Simulation summary

HfTiPt2W2 (Imm2, #44) / DFT-PBEsol / formation energy: -0.33 eV atom⁻¹
Zn3HgS2Se2 (C2, #5) / DFT-HSE06 / effective mass of electrons: 0.14 m_e
AgAlSeS (I212121, #24) / MS2 / volume: 22.6 A^3/atom
NbNiSi (I4/mmm, #139) / MACE-MPA-0 (machine-learned potential) / G_VRH: 91.00 GPa / E_Hill: 238.3 GPa / stiffness matrix element C11: 274.9 GPa / stiffness matrix element C12: 172.5 GPa / stiffness matrix element C13: 158.1 GPa / stiffness matrix element C33: 357.4 GPa
Y2ZrO3 (I4/mmm, #139) / DFT-r2SCAN (remark: without LO-TO splitting) / top zone-centre optical mode: 453 1/cm
Cu2SiS2Te (Imm2, #44), at p = 4 GPa / DFT-HSE06 / calculated min. direct gap: 1.963 eV
Nb2W5 (R-3m, #166), +0.5% isotropic strain within the (0001) plane / r2SCAN+SOC / D(E) averaged from about 0.2 eV below to about 0.2 eV above EF: 0.369 states/eV per atom / total energy per atom referenced to zero strain: 1.064 meV/atom / average in-plane stress (tensile positive): 2.129 GPa
Al4Te3SeAt4 (P1), at 2 GPa / PET-MAD-S 1.6+D3(BJ) (machine-learned potential) / minimum optical phonon frequency ω_min at the Γ point (imaginary modes negative): 32.10 1/cm
Ta2HfC2Si (I4mm), on the lattice of Ta2NbC2Si / HISS / D(E) averaged from about 0.2 eV below to about 0.2 eV above EF: 0.199 states/eV per atom
LaCuHfS4 (Imma, #74) / GAM / effective mass of electrons: 0.36 m_e
YRe2Ga2C (P4/mmm, #123), keeping the YMn2Ga2C lattice / PBEsol+SOC / calculated VBM–CBM gap: 0.00 eV
ZrTi (P-3m1, #164), (2+2) SL / PBEsol+DMFT / calculated VBM–CBM gap: 0.00 eV